Simulation summary

Crystal  Space group  Method  Absorption edge at α = 10 μm⁻¹ [eV]  Optical reflectance for 589 nm light [%]  Refractive index n (λ = 589 nm)  k (589 nm)  Refractive index n (λ = 193 nm)  k (193 nm)
Hf3ZrO8  Pm  rMS-RPBEl  5.189  17.34  2.427  0.000  3.231  0.965